S in No. 154, 4.5 GPa / DFT-LDA / computed min. direct gap 0.978 eV